{"formula": "amorphous InGaZnO4 (cooled at 3 K/ps)", "case": "Zn atom (bonded to 4 O; 3.24 Å from the defect) at interstitial H (charge +1; as a hydroxyl; nearest metals Ga at 2.3 Å, Ga at 2.7 Å, In at 2.8 Å, Zn at 2.9 Å and In at 3.0 Å)", "xc": "r2SCAN", "remark": "not checked against measurements; a learned potential made the glass; includes a lasting rearrangement of the glass; without the cell's charged background, about 0.2 eV higher per unit of positive charge; with the core hole its sign may differ", "initial-state Zn 1s core-level shift (CLS) from the mean Zn binding energy in the defect-free film [eV]": 0.00, "initial-state chemical shift of the Zn 1s XPS binding energy from the same atom's defect-free value [eV]": -0.05}